LAK gives Au2Ca5 (C2/c) (r²SCAN geometry, b < c < a setting) a mean Fermi velocity v_F of 4.09 ×10⁵ m/s. LAK gives ScRhSi (Pnma) (r2SCAN structure, axes b < a < c) a mean Fermi velocity v_F of 3.74 ×10⁵ m/s. DFT (r2SCAN) gives As2Zr3 (Pnma) (r²SCAN geometry, b < c < a setting) a mean Fermi velocity v_F of 2.82 ×10⁵ m/s. DFT (r2SCAN) predicts that Zr2Ni2In (P4/mbm) (r2SCAN structure) has a mean Fermi velocity v_F of 4.08 ×10⁵ m/s. hybrid DFT (HSE06) gives CCdTi2 MAX phase (structure optimized with r2SCAN) a mean Fermi velocity v_F of 6.29 ×10⁵ m/s. LAK gives ScRh3C (Pm-3m) (r2SCAN structure) (remark: its Fermi surface is small, so slight doping could change this greatly) a mean Fermi velocity v_F of 3.59 ×10⁵ m/s. r2SCAN + SOC predicts that 1T-titanium ditelluride (structure optimized with r2SCAN) (remark: without dispersion, so weakly bound layers or chains may lie too far apart; the lattice has imaginary phonons at 295 K in one or more functionals) has a mean Fermi velocity v_F of 4.06 ×10⁵ m/s. DFT (r2SCAN) predicts that ε-ZrH2 (I4/mmm) (r2SCAN structure) has a mean Fermi velocity v_F of 5.51 ×10⁵ m/s. DFT-PBEsol gives In9KNi2 (P6/mmm) (structure optimized with r2SCAN) a mean Fermi velocity v_F of 7.01 ×10⁵ m/s. DFT (r2SCAN) gives antifluorite AsRh2 (structure optimized with r2SCAN) a mean Fermi velocity v_F of 8.39 ×10⁵ m/s. DFT (r2SCAN) gives HgMg2 (Pnma) (relaxed using the r2SCAN functional, b the shortest axis and c the longest) a mean Fermi velocity v_F of 10.5 ×10⁵ m/s. DFT-PBEsol gives Heusler GaNbNi2 (Fm-3m) (structure optimized with r2SCAN) (remark: the lattice has imaginary phonons at 295 K in one or more functionals) a mean Fermi velocity v_F of 3.70 ×10⁵ m/s. hybrid DFT (HSE06) predicts that Hf2NiP (P2_1/m) (relaxed using the r2SCAN functional, b the shortest axis and c the longest) has a mean Fermi velocity v_F of 4.93 ×10⁵ m/s. DFT-PBEsol predicts that hexagonal vanadium disilicide (structure optimized with r2SCAN) has a mean Fermi velocity v_F of 2.66 ×10⁵ m/s. LAK gives CsCl-type LuPd (structure optimized with r2SCAN) a mean Fermi velocity v_F of 8.95 ×10⁵ m/s. DFT (r2SCAN) gives Ba2Mg3Si4 (C2/m) (relaxed using the r2SCAN functional, b the shortest axis and c the longest) a mean Fermi velocity v_F of 3.76 ×10⁵ m/s.